Computed values

Formula	Space group	System	Functional	Remark	Bulk modulus [GPa]	measured
Ru3Cu2Co7	P3m1	-	PET-OMat-S (machine-learned potential)	-	185	-
SrMgAl4	P6/mmm	-	PET-OMat-S (machine-learned potential)	-	42	-
Ti3Mo4	I4/mmm	-	PET-MAD-S 1.6 (machine-learned potential)	-	156	-
MoPtAu	Cmmm	on the lattice of MoPdPt	HSE06	-	316	-
TaZnAl2	I-4m2	-	WC	-	138	-
Pb3Si4C2Ge5	R3m	-	PET-OMAD-S (machine-learned potential)	-	67	-
AgIn2AsS2	I-4m2	-	PBEsol	-	60	-
La2Hf2O7	C2/m	-	MACE-MPA-0 (machine-learned potential)	-	95	-
Fe2Pt3Ni3	Cm	-	PET-OMat-S (machine-learned potential)	-	199	-
Ag2AuIn4	C2/m	-	SevenNet-l3i5 (machine-learned potential)	doubtful: it relaxed to a cell whose proportions differ from the given one's by over 8%	51	-
wurtzite HgTe	P63mc	-	WC	-	42	HgTe (4-coordinated): bulk modulus = 42.3 GPa
CaLi	Pm-3m	-	PET-OMAD-S (machine-learned potential)	-	16	-
Lu5Se4S	I4/mmm	-	PET-OMAD-S (machine-learned potential)	-	71	-
Ta3Hf4	I4/mmm	-	r²SCAN	-	128	-
Ca5Mg4Al	P4/mmm	-	PET-OMAD-S (machine-learned potential)	-	28	-
Zr3NbFe2	P4/mmm	on the lattice of Ti3NbFe2	PBEsol	-	294	-
CuHg2GaSe3S	Cc	-	MACE-MPA-0 (machine-learned potential)	-	48	-
Sr4ZnCdSi4O2S12	P-4	-	HSE06	-	44	-
V2FePtNi4Pd4	P1	-	PET-OMat-S (machine-learned potential)	-	176	-
WC-type ZrTe	-	-	PET-OMAD-S (machine-learned potential)	-	100	-
Mn2STe	I-42d	-	PBEsol	not the ground state	32	-
In4BiSe3	I4/mmm	-	PET-MAD-S 1.6 (machine-learned potential)	-	56	-
TaMnGa	I4mm	-	MACE-MPA-0 (machine-learned potential)	doubtful: it relaxed to a cell whose proportions differ from the given one's by over 8%	127	-
HfCo3	Pm-3m	-	SevenNet-l3i5 (machine-learned potential)	-	177	-